First-principles data

| Crystal | Symmetry | System | Method | Remark | Result |
|---|---|---|---|---|---|
| InGaZnO4 | P2/m | Al on Zn's site next to a vacancy of Zn, with its cations ordered, net spin 1 μB at charge 0 and 0 μB at charge -1 | DD-r2SCAN | one charge is never the lowest (negative U); the carrier changes its orbital on the way; from an extrapolated curve; such barriers missed their lab check, and real ones can be far lower | classical hole capture barrier at charge -1 from the configuration coordinate diagram 0.02 eV |
| monoclinic ZrO2 | P21/c | C on O's site, on the O site with 3 Zr neighbours at a mean 2.09 Å, net spin 0 μB at charge +4 and 1 μB at charge +3 | DFT (r2SCAN) | it has rearranged away from the named sites; the host also self-traps holes; such barriers missed their lab check, and real ones can be far lower | classical hole capture barrier at charge +3 from the configuration coordinate diagram 0.09 eV; Marcus barrier for hole capture in charge state +3 0.09 eV |
| monoclinic HfO2 | P21/c | C on O's site next to Sn on Hf's site, on the O site with 3 Hf neighbours at a mean 2.08 Å, net spin 2 μB at charge 0 and 1 μB at charge -1, in a metastable form at charge -1 | hybrid DFT (HSE06) | one charge is never the lowest (negative U); the spin is unsure; the host also self-traps holes; such barriers missed their lab check, and real ones can be far lower | classical hole capture barrier at charge -1 from the configuration coordinate diagram 1.31 eV; Marcus barrier for hole capture in charge state -1 1.06 eV |
| beta-Ga2O3 | C2/m | N on O's site next to a vacancy of O, on the O site with 4 Ga neighbours at a mean 2.01 Å and the O site with 3 Ga neighbours at a mean 1.87 Å, net spin 1 μB at charge +2 and 0 μB at charge +1, in a metastable form at charge +1 | DFT (r2SCAN) | the host also self-traps holes; such barriers missed their lab check, and real ones can be far lower | classical hole capture barrier at charge +1 from the configuration coordinate diagram 0.06 eV; Marcus barrier for hole capture in charge state +1 0.05 eV |
| 4H-silicon carbide | P63mc | P incorporated on the Si sublattice neighboring P incorporated on the C sublattice, on the hexagonal site of C and the quasi-cubic site of Si, net spin 0 μB at charge +2 and 1 μB at charge +1 | hybrid DFT (HSE06) | one charge is never the lowest (negative U); the pair isn't bound at some charges; such barriers missed their lab check, and real ones can be far lower | classical hole capture barrier at charge +1 from the configuration coordinate diagram 0.98 eV |
| zinc oxide | - | Os incorporated on the Zn sublattice, net spin 1 μB at charge +3 and 0 μB at charge +2 | hybrid DFT (HSE06) | from an extrapolated curve; such barriers missed their lab check, and real ones can be far lower | classical hole capture barrier at charge +2 from the configuration coordinate diagram 0.01 eV |
| germanium | - | Sb on a lattice site neighboring P on a lattice site, net spin 1 μB at charge +1 and 0 μB at charge 0 | hybrid DFT (HSE06) | one charge is never the lowest (negative U); it has rearranged away from the named sites; the pair isn't bound at some charges; one vibration describes it poorly; such barriers missed their lab check, and real ones can be far lower | classical hole capture barrier at charge 0 from the configuration coordinate diagram 0.10 eV |
| silicon | - | Si self-interstitial neighboring Zn on a lattice site, net spin 0 μB at charge +2 and 1 μB at charge +1 | hybrid DFT (HSE06) | it has rearranged away from the named sites; such barriers missed their lab check, and real ones can be far lower | classical hole capture barrier at charge +1 from the configuration coordinate diagram 1.85 eV; Marcus barrier for hole capture in charge state +1 2.19 eV |
| rhombohedral lanthanum aluminate | R-3c | vanadium incorporated on the Al sublattice, net spin 1 μB at charge +1 and 2 μB at charge 0 | HISS | the carrier changes its orbital on the way; from an extrapolated curve; such barriers missed their lab check, and real ones can be far lower | classical electron capture barrier at charge +1 from the configuration coordinate diagram 0.98 eV; classical hole capture barrier at charge 0 from the configuration coordinate diagram 0.69 eV |
| θ-Al2O3 | C2/m | Hf on Al's site, on the Al site with 6 O neighbours at a mean 1.93 Å, net spin 0 μB at charge +1 and 1 μB at charge 0 | DFT (r2SCAN) | from an extrapolated curve; such barriers missed their lab check, and real ones can be far lower | classical electron capture barrier at charge +1 from the configuration coordinate diagram 0.07 eV; Marcus barrier for conduction-band electron capture by the +1 charge state 0.09 eV; Marcus barrier for hole capture in charge state 0 1.67 eV |
| HZO | Pc | Rh incorporated on the Hf sublattice, net spin 1 μB at charge -4 and 0 μB at charge -5, in a metastable form at charge -5 | hybrid DFT (HSE06) | it has rearranged away from the named sites; one charge is never the lowest (negative U); such barriers missed their lab check, and real ones can be far lower | classical electron capture barrier at charge -4 from the configuration coordinate diagram 0.09 eV; Marcus barrier for conduction-band electron capture by the -4 charge state 0.08 eV |
| bixbyite indium oxide | Ia-3 | In vacancy defect neighboring Zn incorporated on the In sublattice, on the In site with 6 O neighbours at a mean 2.18 Å and the In site with 6 O neighbours at a mean 2.19 Å, net spin 2 μB at charge 0 and 1 μB at charge -1 | hybrid DFT (HSE06) | the carrier changes its orbital on the way; the host also self-traps holes; from an extrapolated curve; such barriers missed their lab check, and real ones can be far lower | classical hole capture barrier at charge -1 from the configuration coordinate diagram 0.01 eV; Marcus barrier for hole capture in charge state -1 0.00 eV |
| zinc-blende GaP | F-43m | Ir on Ga's site, net spin 3 μB at charge -1 and 2 μB at charge -2 | HISS | the spin is unsure; from an extrapolated curve; such barriers missed their lab check, and real ones can be far lower | classical electron capture barrier at charge -1 from the configuration coordinate diagram 0.05 eV |
| magnesium oxide | - | C incorporated on the O sublattice, net spin 1 μB at charge +5 and 0 μB at charge +4 | HISS | it has rearranged away from the named sites; one charge is never the lowest (negative U); an unsure charge correction; such barriers missed their lab check, and real ones can be far lower | classical hole capture barrier at charge +4 from the configuration coordinate diagram 0.21 eV; Marcus barrier for hole capture in charge state +4 0.20 eV |
| zinc-blende InP | F-43m | interstitial P, net spin 0 μB at charge +1 and 1 μB at charge 0 | DFT (r2SCAN) | a lower electronic state was found; one vibration describes it poorly; such barriers missed their lab check, and real ones can be far lower | classical hole capture barrier at charge 0 from the configuration coordinate diagram 0.00 eV |
| boron nitride | F-43m | N-on-B antisite defect, net spin 0 μB at charge 0 and 1 μB at charge -1 | DD-r2SCAN | a lower electronic state was found; from an extrapolated curve; such barriers missed their lab check, and real ones can be far lower | classical electron capture barrier at charge 0 from the configuration coordinate diagram 0.14 eV; Marcus barrier for conduction-band electron capture by the 0 charge state 0.06 eV; Marcus barrier for hole capture in charge state -1 0.79 eV |
| aluminum nitride | - | Al vacancy defect neighboring Si incorporated on the Al sublattice, net spin 1 μB at charge -1 and 0 μB at charge -2, in a metastable form at charge -1 | DD-r2SCAN | such barriers missed their lab check, and real ones can be far lower | classical electron capture barrier at charge -1 from the configuration coordinate diagram 2.23 eV; Marcus barrier for conduction-band electron capture by the -1 charge state 2.28 eV; Marcus barrier for hole capture in charge state -2 1.30 eV |
| cubic BAs | F-43m | Ti on B's site, net spin 0 μB at charge +1 and 1 μB at charge 0, in a metastable form at charge +1 | DFT (r2SCAN) | such barriers missed their lab check, and real ones can be far lower | classical hole capture barrier at charge 0 from the configuration coordinate diagram 0.25 eV; Marcus barrier for hole capture in charge state 0 0.25 eV |
| gallium nitride | - | N self-interstitial neighboring a H interstitial defect, net spin 1 μB at charge +1 and 0 μB at charge 0 | DD-r2SCAN | from an extrapolated curve; such barriers missed their lab check, and real ones can be far lower | classical hole capture barrier at charge 0 from the configuration coordinate diagram 0.27 eV |
| rutile (titanium dioxide) | - | Pd incorporated on the Ti sublattice, net spin 0 μB at charge 0 and 1 μB at charge -1 | DD-r2SCAN | depends on the cell's size; from an extrapolated curve; such barriers missed their lab check, and real ones can be far lower | classical electron capture barrier at charge 0 from the configuration coordinate diagram 0.17 eV |
| hexagonal lanthanum oxide | - | C incorporated on the O sublattice, net spin 1 μB at charge +5 and 0 μB at charge +4, in a metastable form at charge +5 | DD-r2SCAN | it has rearranged away from the named sites; one charge is never the lowest (negative U); an unsure charge correction; from an extrapolated curve; such barriers missed their lab check, and real ones can be far lower | classical electron capture barrier at charge +5 from the configuration coordinate diagram 1.57 eV |
| beta-silicon nitride | - | Si-on-N antisite defect neighboring Al incorporated on the Si sublattice, on the N site with 3 Si neighbours at a mean 1.74 Å, net spin 0 μB at charge 0 and 1 μB at charge -1, in a metastable form at charge 0 | hybrid DFT (HSE06) | one charge is never the lowest (negative U); the pair isn't bound at some charges; such barriers missed their lab check, and real ones can be far lower | classical electron capture barrier at charge 0 from the configuration coordinate diagram 0.39 eV; Marcus barrier for conduction-band electron capture by the 0 charge state 0.35 eV; Marcus barrier for hole capture in charge state -1 0.58 eV |